amorphous porous organosilicate (SiCOH) with a 2:3 molar ratio of methyl groups to silicon (Si27C18O45H54 structural model), reaction Si-CH3 + H2O → Si-OH + CH4 of one molecule with one Si-CH3 bond, at one 1.84 Å bond picked for a low product, with the attacked Si bonded to 3 O and 1 C, and the leaving C to 3 H and 1 Si at angles of 110°, 111° and 111° to the bond, with the molecule beside it, before it reacts; r2SCAN+rVV10 (remark: the glass is a bond-switching model); Bader charge of the attacked Si: 3.15 e; Bader charge of the leaving C: -0.78 e; Bader charge of the molecule's O: -1.24 e; Bader charge of the transferred H: 0.60 e
amorphous hydrogenated silicon carbonitride (a-SiCN:H) containing 39 at.% hydrogen (Si36N22C28H54 model), reaction Si-N + HCl → Si-Cl + H-N of one molecule with one Si-N bond, at one 1.77 Å bond picked for a low transition state, with the attacked Si bonded to 2 N and 2 C, and the leaving N to 1 H and 2 Si at angles of 116° and 118° to the bond, in the product; r2SCAN+rVV10 (remark: the glass is a bond-switching model; the molecule falls apart with no barrier; the attacked bond doesn't fully break); Bader charge of the attacked Si: 2.84 e; Bader charge of the leaving N: -1.65 e; Bader charge of the molecule's Cl: -0.76 e; Bader charge of the transferred H: 0.45 e